First-principles data

Crystal & Space group & Case & Method & Result \\
\hline
K2LiAlH6 & Fm-3m & Na substituting for Li, 1 in 4 & DFT-PBEsol & computed largest energy gap near the Fermi level 2.251 eV; computed HOMO-LUMO gap 2.251 eV \\
(100)-oriented Hf$_{2}$TaMoSi$_{2}$ surface & #31 & 7.0 Å film & PET-OMAD-S (machine-learned potential) & surface energy 2.8 J m-2 \\